formula & system & theory & remark & result \\
\hline
isolated slab with 12 metal-atom layers built from bulk ferroelectric Pca21 ZrO$_{2}$ in the (011) orientation & polarization along c, 1 OH⁻ adsorbed on the positive surface and 1 H⁺ on the negative surface per 38 Å² cell & one-shot HSE06 on r2SCAN+rVV10 orbitals and geometries & not checked against measurements; sensitive to the arrangement of H; the k-mesh can miss a band edge & electron affinity from the bulk CBM at the positive polar surface 2.44 eV; EA (bulk band edge, negative polar face) 1.18 eV \\
free-standing (-101) slab of monoclinic (P21/c) Hf$_{0.5}$Zr$_{0.5}$O$_{2}$ with 8 cation layers & alternating Hf/Zr planes, optimized in-plane lattice constants, areas from the as-cut cell, no adsorbates & r2SCAN+rVV10 & not checked against measurements; the k-mesh can miss a band edge & average bulk-based EA of the two surfaces 2.58 eV \\
a free-standing (111) film of 5 cation layers cut from cubic (Fm-3m) HfO2 & at +3% biaxial strain, bare, held to its symmetry & one-shot HSE06 on r2SCAN+rVV10 orbitals and geometries & not checked against measurements; keeps its phase only while its symmetry is held; the k-mesh can miss a band edge & average bulk-based EA of the two surfaces 2.23 eV \\
freestanding anatase-phase (I41/amd) TiO$_{2}$ nanosheet with (001) faces and 6 cation layers & (2×2) cell, peroxide-type oxygen coverage of 2 added O per 57 Å² on each side & one-shot HSE06 on r2SCAN+rVV10 orbitals and geometries & not checked against measurements; one-shot gaps come out too wide in this compound; the k-mesh can miss a band edge & mean of the top- and bottom-surface EAs 4.42 eV; calculated band-gap energy (counting any surface states) 3.2 eV \\